DFT results

PBEsol run on HfTa3O6 (R-3) finished: effective mass of electrons = 2.74 mₑ
AM05 run on GeTiO3 (P4mm) (remark: doubtful) finished: effective mass of electrons = 1.22 mₑ
PBEsol run on gamma-TeO2 (P2_12_12_1), strained +2.25% in shear between [010] and [100] finished: effective mass of electrons = 0.59 mₑ
WC run on LuAlB2O6 (R-3) finished: effective mass of electrons = 1.37 mₑ
GLLB-SC run on CO2-III (Cmce), -1.2% uniaxial strain along [100] finished: effective mass of electrons = 0.75 mₑ
r2SCAN run on PNbO4 (C2/c) finished: effective mass of electrons = 0.89 mₑ
PBEsol run on PbIn2O4 (Fd-3m) finished: effective mass of electrons = 1.30 mₑ
PBEsol run on Zn2CdPb4STe6 (Cm) finished: effective mass of electrons = 0.37 mₑ